Computed values

Task: estimate the PET-OMat-S+D3(BJ) (machine-learned potential) result for Mg1 N4 Si2 Zn1 (No. 82).
Answer: energy of mixing from ZnSiN2 and MgSiN2 in the I-42d structure -4.872 meV/atom